Crystal	Symmetry	System	Functional	Calculated band-gap energy [eV]
cubic NdVO3	Pm-3m, No. 221	-	DFT (r2SCAN)	0.0
La5Ag4Cd	P4/mmm	-1% biaxial strain in the (001) plane	v2-sregTM	0.0
tetragonal Sr3Ga2Cu2O5Se2	I4/mmm, No. 139	-0.5% axial strain in the [100] direction	hybrid DFT (HSE06)	1.1
Sr2CuO2I	R-3m	-0.8% biaxial strain in the (0001) plane	DFT (r2SCAN)	2.8